Calculated properties

Y6Si2Bi [Immm] by DFT-r2SCAN => minimum Si–Si interatomic distance 2.43 Å, minimum Y–Si interatomic distance 2.89 Å, minimum Y–Bi interatomic distance 3.22 Å
monoclinic As1 Eu1 I1 O2 [P2₁/m] by DFT-r2SCAN => energy above hull (E_hull) 85 meV per atom, atomisation energy per atom 4.27 eV/atom, ρ 5.77 g/cm³, formation energy E_f calculated with spin–orbit coupling (SOC) -1.864 eV/atom
rhombohedral Al2 O12 Se3 [R3̄] by DFT-r2SCAN => elastic constant C11 122 GPa, elastic constant C12 21.7 GPa, elastic constant C13 41.4 GPa, elastic constant C33 95.3 GPa, elastic constant C44 45.0 GPa, elastic constant C14 -2.9 GPa
monoclinic Ce2 Cr1 Rb3 S6 [C2/m] by r2SCAN+rVV10 => ΔEf -1.76 eV/atom
trigonal Ba1 O8 P2 Sb1 [P3̄] by DFT-r2SCAN => max. atomic-sphere spin moment ms 0.19 μ_B
monoclinic C3 Mo1 Sc2 W1 [Cm] by DFT-r2SCAN => Sc 3d PDOS per atom integrated over occupied states 1.8, centre of gravity of the occupied Sc 3d states with respect to the Fermi energy -2.75 eV, W 5d PDOS per atom integrated over occupied states 4.7, centre of gravity of the occupied W 5d states with respect to the Fermi energy -3.60 eV, Mo 4d PDOS per atom integrated over occupied states 5.0, centre of gravity of the occupied Mo 4d states with respect to the Fermi energy -3.32 eV
monoclinic Cs2 H6 K3 Rb1 [C2/m] by r2SCAN+rVV10 => Cs 5p PDOS per atom integrated over occupied states 6.0, Cs 5p-band center vs. VBM (occupied states) -8.31 eV, Rb 4p PDOS per atom integrated over occupied states 6.0, Rb 4p-band center vs. VBM (occupied states) -10.75 eV, K 3p PDOS per atom integrated over occupied states 6.0, K 3p-band center vs. VBM (occupied states) -13.15 eV
hexagonal B1 Pt3 Sr1 Zn1 [P6/mmm] by DFT-r2SCAN => minimum Pt–B interatomic distance 2.20 Å, minimum Pt–Zn interatomic distance 2.66 Å, minimum Sr–Pt interatomic distance 3.18 Å, minimum Sr–Zn interatomic distance 3.25 Å
rhombohedral B2 Ba1 O6 Pu1 [R3̄] by r2SCAN+U => net magnetic moment μ 0.40 μB per atom
VCrIrPt [Pmmm] by DFT-r2SCAN (remark: metallic, and in good metals electrons carry most of the heat) => bulk modulus divided by modulus of rigidity 1.69, longitudinal wave velocity 5.26 km/s, transverse elastic wave velocity vt 3.03 km/s, mean sound velocity vm 3.36 km/s, θ_Debye 416 K, κL,min 1.1 W/(m·K)
BaRh2(P2O7)2 [P-1] by DFT-r2SCAN => bulk modulus K 65 GPa
rhombohedral Cd1 Hg1 Te2 [R3m] by r2SCAN+rVV10 => ab-plane effective electron mass 0.027 m₀, electron effective mass along the c axis 0.032 m₀